DFT results

Crystal	Theory	Remark	Shortest bond from adsorbate Co to surface Al [Å]	Longest Co-P bond length within the adsorbate [Å]	Longest F-P bond length within the adsorbate [Å]
Co(PF3)3(ads) on CoAl(110) with Al/Co termination	rev-vdW-DF2	some starts fell apart, so it may be short-lived	2.42	2.08	1.60